Computed values

D022 HfGa3, (001) top surface, current along [100], single crystal with fully diffuse surfaces by r2SCAN + a Boltzmann size-effect model (remark: not checked against measurements; its bulk resistivity comes from a calculation that missed its lab check) → ρ_film (5 nm, 295 K) 21.3 μΩ·cm, ρ_film (10 nm, 295 K) 16.5 μΩ·cm, ρ_film (20 nm, 295 K) 13.8 μΩ·cm
Al2CuMg [#63], (001) top surface, current along [100], single crystal with fully diffuse surfaces by r2SCAN + a Boltzmann size-effect model (remark: not checked against measurements; its bulk resistivity comes from a calculation that missed its lab check) → ρ_film (5 nm, 295 K) 17.9 μΩ·cm, ρ_film (10 nm, 295 K) 12.2 μΩ·cm, ρ_film (20 nm, 295 K) 8.95 μΩ·cm
LiC6 [P6/mmm], (11-20) top surface, current along [0001], single crystal with fully diffuse surfaces by r2SCAN + a Boltzmann size-effect model (remark: not checked against measurements; its bulk resistivity comes from a calculation that missed its lab check) → ρ_film (5 nm, 295 K) 63.7 μΩ·cm, ρ_film (10 nm, 295 K) 43.0 μΩ·cm, ρ_film (20 nm, 295 K) 30.5 μΩ·cm
L12 Pt3Ag [#221], averaged over orientations, single crystal with fully diffuse surfaces by PBEsol + a Boltzmann size-effect model (remark: not checked against measurements; its bulk resistivity comes from a calculation that missed its lab check) → ρ_film (5 nm, 295 K) 14.8 μΩ·cm, ρ_film (10 nm, 295 K) 11.4 μΩ·cm, ρ_film (20 nm, 295 K) 9.47 μΩ·cm, ρ_film (50 nm, 295 K) 8.29 μΩ·cm
LaOs2Si2 [#139], (111) top surface, current in that plane and perpendicular to [1-10], single crystal with fully diffuse surfaces by r2SCAN + a Boltzmann size-effect model (remark: not checked against measurements; its bulk resistivity comes from a calculation that missed its lab check) → ρ_film (5 nm, 295 K) 19.9 μΩ·cm, ρ_film (10 nm, 295 K) 16.4 μΩ·cm, ρ_film (20 nm, 295 K) 14.5 μΩ·cm
AuCu3-type YSn3 [Pm-3m], averaged over orientations, single crystal with fully diffuse surfaces by PBEsol + a Boltzmann size-effect model (remark: not checked against measurements; its bulk resistivity comes from a calculation that missed its lab check; the phonons aren't converged) → ρ_film (5 nm, 295 K) 30.2 μΩ·cm, ρ_film (10 nm, 295 K) 25.6 μΩ·cm, ρ_film (20 nm, 295 K) 23.3 μΩ·cm, ρ_film (50 nm, 295 K) 22.1 μΩ·cm
MgAg2Cd [#225], averaged over orientations, single crystal with fully diffuse surfaces by r2SCAN + a Boltzmann size-effect model (remark: not checked against measurements; its bulk resistivity comes from a calculation that missed its lab check) → ρ_film (5 nm, 295 K) 12.7 μΩ·cm, ρ_film (10 nm, 295 K) 8.81 μΩ·cm, ρ_film (20 nm, 295 K) 6.64 μΩ·cm, ρ_film (50 nm, 295 K) 5.24 μΩ·cm
Rh2Si [#62], (110) top surface, current along [1-10], single crystal with fully diffuse surfaces by r2SCAN + a Boltzmann size-effect model (remark: not checked against measurements; its bulk resistivity comes from a calculation that missed its lab check) → ρ_film (5 nm, 295 K) 76.9 μΩ·cm, ρ_film (10 nm, 295 K) 68.7 μΩ·cm, ρ_film (20 nm, 295 K) 64.9 μΩ·cm
pentatungsten trisilicide [#140], (110) top surface, current in that plane and perpendicular to [001], single crystal with fully diffuse surfaces by r2SCAN + a Boltzmann size-effect model (remark: not checked against measurements; its bulk resistivity comes from a calculation that missed its lab check) → ρ_film (5 nm, 295 K) 56.2 μΩ·cm, ρ_film (10 nm, 295 K) 50.3 μΩ·cm, ρ_film (20 nm, 295 K) 47.5 μΩ·cm
η2-CuAl, averaged over orientations, single crystal with fully diffuse surfaces by RPBE + a Boltzmann size-effect model (remark: not checked against measurements; its bulk resistivity comes from a calculation that missed its lab check) → ρ_film (5 nm, 295 K) 17.0 μΩ·cm, ρ_film (10 nm, 295 K) 11.6 μΩ·cm, ρ_film (20 nm, 295 K) 8.67 μΩ·cm, ρ_film (50 nm, 295 K) 6.74 μΩ·cm
ZrCo2Si2 [#139], (100) top surface, current in that plane and perpendicular to [010], single crystal with fully diffuse surfaces by r2SCAN + a Boltzmann size-effect model (remark: not checked against measurements; its bulk resistivity comes from a calculation that missed its lab check) → ρ_film (5 nm, 295 K) 13.8 μΩ·cm, ρ_film (10 nm, 295 K) 10.8 μΩ·cm, ρ_film (20 nm, 295 K) 9.14 μΩ·cm
B20 cobalt monosilicide [#198], (111) top surface, current along [10-1], single crystal with fully diffuse surfaces by r2SCAN + a Boltzmann size-effect model (remark: not checked against measurements; its bulk resistivity comes from a calculation that missed its lab check; leaves out conduction by topological surface states) → ρ_film (5 nm, 295 K) 213 μΩ·cm, ρ_film (10 nm, 295 K) 151 μΩ·cm, ρ_film (20 nm, 295 K) 114 μΩ·cm
CrB-type ScSi [Cmcm], (100) top surface, current along [001], single crystal with fully diffuse surfaces by r2SCAN + a Boltzmann size-effect model (remark: not checked against measurements; its bulk resistivity comes from a calculation that missed its lab check) → ρ_film (5 nm, 295 K) 11.7 μΩ·cm, ρ_film (10 nm, 295 K) 10.2 μΩ·cm, ρ_film (20 nm, 295 K) 9.40 μΩ·cm
orthorhombic copper germanide, (010) top surface, current in that plane and perpendicular to [100], single crystal with fully diffuse surfaces, with the a axis shorter than b by r2SCAN + a Boltzmann size-effect model (remark: not checked against measurements; its bulk resistivity comes from a calculation that missed its lab check) → ρ_film (5 nm, 295 K) 22.3 μΩ·cm, ρ_film (10 nm, 295 K) 15.8 μΩ·cm, ρ_film (20 nm, 295 K) 12.3 μΩ·cm
CrB-type vanadium monoboride, (010) top surface, current along [001], single crystal with fully diffuse surfaces by r2SCAN + a Boltzmann size-effect model (remark: not checked against measurements; its bulk resistivity comes from a calculation that missed its lab check) → ρ_film (5 nm, 295 K) 19.9 μΩ·cm, ρ_film (10 nm, 295 K) 14.7 μΩ·cm, ρ_film (20 nm, 295 K) 11.8 μΩ·cm
NiZnSb [F-43m], averaged over orientations, single crystal with fully diffuse surfaces by r2SCAN + spin-orbit coupling + a Boltzmann size-effect model (remark: not checked against measurements; its bulk resistivity comes from a calculation that missed its lab check) → ρ_film (5 nm, 295 K) 17.5 μΩ·cm, ρ_film (10 nm, 295 K) 12.9 μΩ·cm, ρ_film (20 nm, 295 K) 10.4 μΩ·cm, ρ_film (50 nm, 295 K) 8.89 μΩ·cm
Nb2B3 [#63], (001) top surface, current along [100], single crystal with fully diffuse surfaces by r2SCAN + a Boltzmann size-effect model (remark: not checked against measurements; its bulk resistivity comes from a calculation that missed its lab check) → ρ_film (5 nm, 295 K) 27.2 μΩ·cm, ρ_film (10 nm, 295 K) 19.5 μΩ·cm, ρ_film (20 nm, 295 K) 15.4 μΩ·cm
D022 niobium trialuminide, (111) top surface, current along [1-10], single crystal with fully diffuse surfaces, D022 structure by r2SCAN + a Boltzmann size-effect model (remark: not checked against measurements; its bulk resistivity comes from a calculation that missed its lab check) → ρ_film (5 nm, 295 K) 103 μΩ·cm, ρ_film (10 nm, 295 K) 68.4 μΩ·cm, ρ_film (20 nm, 295 K) 48.0 μΩ·cm
HfNi2Si2 [#139], (111) top surface, current in that plane and perpendicular to [1-10], single crystal with fully diffuse surfaces by r2SCAN + a Boltzmann size-effect model (remark: not checked against measurements; its bulk resistivity comes from a calculation that missed its lab check) → ρ_film (5 nm, 295 K) 14.9 μΩ·cm, ρ_film (10 nm, 295 K) 11.9 μΩ·cm, ρ_film (20 nm, 295 K) 10.3 μΩ·cm
YCo2Si2 [#139], (101) top surface, current in that plane and perpendicular to [010], single crystal with fully diffuse surfaces by r2SCAN + a Boltzmann size-effect model (remark: not checked against measurements; its bulk resistivity comes from a calculation that missed its lab check) → ρ_film (5 nm, 295 K) 18.7 μΩ·cm, ρ_film (10 nm, 295 K) 14.0 μΩ·cm, ρ_film (20 nm, 295 K) 11.5 μΩ·cm
fcc copper, averaged over orientations, single crystal with fully diffuse surfaces by RPBE + a Boltzmann size-effect model → ρ_film (5 nm, 295 K) 7.61 μΩ·cm, ρ_film (10 nm, 295 K) 4.98 μΩ·cm, ρ_film (20 nm, 295 K) 3.50 μΩ·cm, ρ_film (50 nm, 295 K) 2.51 μΩ·cm
gold [#225], averaged over orientations, single crystal with fully diffuse surfaces by RPBE + a Boltzmann size-effect model → ρ_film (5 nm, 295 K) 10.9 μΩ·cm, ρ_film (10 nm, 295 K) 7.34 μΩ·cm, ρ_film (20 nm, 295 K) 5.37 μΩ·cm, ρ_film (50 nm, 295 K) 4.09 μΩ·cm
Pd2B [#58], (101) top surface, current in that plane and perpendicular to [010], single crystal with fully diffuse surfaces by r2SCAN + a Boltzmann size-effect model (remark: not checked against measurements; its bulk resistivity comes from a calculation that missed its lab check) → ρ_film (5 nm, 295 K) 30.3 μΩ·cm, ρ_film (10 nm, 295 K) 22.0 μΩ·cm, ρ_film (20 nm, 295 K) 17.7 μΩ·cm
ScRuSi [#62], (101) top surface, current along [010], single crystal with fully diffuse surfaces by r2SCAN + a Boltzmann size-effect model (remark: not checked against measurements; its bulk resistivity comes from a calculation that missed its lab check) → ρ_film (5 nm, 295 K) 51.6 μΩ·cm, ρ_film (10 nm, 295 K) 48.1 μΩ·cm, ρ_film (20 nm, 295 K) 46.4 μΩ·cm